Computed values

- HfGeO4 [No. 113], (100) slab, 11.6 Å thick film: WC calculated band gap 3.02 eV
- Mg2ZnCdS4 [No. 8]: DFT (LDA) (remark: doubtful: it includes the strain energy of another functional's geometry) energy of formation -1.14 eV per atom
- wurtzite ZnO [No. 186], Be substitutional on Zn (Be_Zn), 1 out of 18: DFT (r2SCAN) lattice constant a 3.209 Å, lattice constant c 5.180 Å, mean distance from the doped site to its 4 nearest neighbours 1.704 Å, change in volume per atom -2.808 %
- Y3Ag3Ga8 [C2/m], Ca substituting for Y (17-fold site), 1 in 6: r²SCAN+SOC density of states within about 0.4 eV of the Fermi level 0.222 states/eV per atom